Ca6VN5 (space group P6_3/mcm, hexagonal) by r2SCAN meta-GGA -> frequency of the highest phonon mode 815 cm-1, maximum longitudinal phonon frequency at the Gamma point 815 cm-1, ⟨ωph⟩ 296 cm-1, Debye temperature from the mean phonon frequency 568 K, max. phononic bandgap width 210 cm-1, vibrational zero-point energy 55.0 meV atom⁻¹
Al2(Se2O5)(SeO3)2 (space group Pc, monoclinic) by r2SCAN meta-GGA -> frequency of the highest phonon mode 918 cm-1, maximum longitudinal phonon frequency at the Gamma point 918 cm-1, ⟨ωph⟩ 410 cm-1, Debye temperature from the mean phonon frequency 787 K, max. phononic bandgap width 10 cm-1, vibrational zero-point energy 76.3 meV atom⁻¹
SrMg2CrN4 (space group Pmn2_1, orthorhombic) by r2SCAN meta-GGA -> frequency of the highest phonon mode 912 cm-1, maximum longitudinal phonon frequency at the Gamma point 912 cm-1, ⟨ωph⟩ 400 cm-1, Debye temperature from the mean phonon frequency 767 K, max. phononic bandgap width 110 cm-1, vibrational zero-point energy 74.4 meV atom⁻¹
CaMnTeO6 (space group P312, trigonal) by r2SCAN+U -> frequency of the highest phonon mode 725 cm-1, ⟨ωph⟩ 407 cm-1, Debye temperature from the mean phonon frequency 781 K, max. phononic bandgap width 76 cm-1, vibrational zero-point energy 75.7 meV atom⁻¹, constant-volume specific heat capacity at 298 K 0.504 J/(g K)
A15 Mo3Sn (space group Pm-3n, cubic) by r2SCAN meta-GGA -> frequency of the highest phonon mode 257 cm-1, ⟨ωph⟩ 181 cm-1, Debye temperature from the mean phonon frequency 347 K, max. phononic bandgap width 0 cm-1, vibrational zero-point energy 33.6 meV atom⁻¹, constant-volume specific heat capacity at 298 K 0.229 J/(g K)
Mg4Te3S (space group Pmm2) by r2SCAN+rVV10 -> frequency of the highest phonon mode 356 cm-1, maximum longitudinal phonon frequency at the Gamma point 356 cm-1, ⟨ωph⟩ 180 cm-1, Debye temperature from the mean phonon frequency 345 K, max. phononic bandgap width 17 cm-1, vibrational zero-point energy 33.5 meV atom⁻¹
LiTbSe2 (space group R-3m) by r2SCAN meta-GGA -> frequency of the highest phonon mode 312 cm-1, maximum longitudinal phonon frequency at the Gamma point 311 cm-1, ⟨ωph⟩ 137 cm-1, Debye temperature from the mean phonon frequency 263 K, max. phononic bandgap width 0 cm-1, vibrational zero-point energy 25.5 meV atom⁻¹
Cu3(PO4)F3 (space group R3, rhombohedral) by r2SCAN meta-GGA -> frequency of the highest phonon mode 1058 cm-1, maximum longitudinal phonon frequency at the Gamma point 1058 cm-1, ⟨ωph⟩ 374 cm-1, Debye temperature from the mean phonon frequency 717 K, max. phononic bandgap width 209 cm-1, vibrational zero-point energy 69.5 meV atom⁻¹
LaCr3(BO3)4 (space group R32) by r2SCAN+U -> frequency of the highest phonon mode 1429 cm-1, maximum longitudinal phonon frequency at the Gamma point 1428 cm-1, ⟨ωph⟩ 546 cm-1, Debye temperature from the mean phonon frequency 1047 K, max. phononic bandgap width 175 cm-1, vibrational zero-point energy 101.5 meV atom⁻¹
CsMnBr3 (space group P6_3/mmc, hexagonal) by r2SCAN+U+rVV10 -> frequency of the highest phonon mode 224 cm-1, ⟨ωph⟩ 97 cm-1, Debye temperature from the mean phonon frequency 185 K, max. phononic bandgap width 0 cm-1, vibrational zero-point energy 18.0 meV atom⁻¹, constant-volume specific heat capacity at 298 K 0.285 J/(g K)
La5Ni6In11 (space group Cmmm, orthorhombic) by r2SCAN meta-GGA -> frequency of the highest phonon mode 218 cm-1, ⟨ωph⟩ 116 cm-1, Debye temperature from the mean phonon frequency 223 K, max. phononic bandgap width 9 cm-1, vibrational zero-point energy 21.6 meV atom⁻¹, constant-volume specific heat capacity at 298 K 0.231 J/(g K)
YHf2F11 (space group Ibam, orthorhombic) by r2SCAN meta-GGA -> frequency of the highest phonon mode 679 cm-1, ⟨ωph⟩ 278 cm-1, Debye temperature from the mean phonon frequency 534 K, max. phononic bandgap width 50 cm-1, vibrational zero-point energy 51.8 meV atom⁻¹, constant-volume specific heat capacity at 298 K 0.448 J/(g K)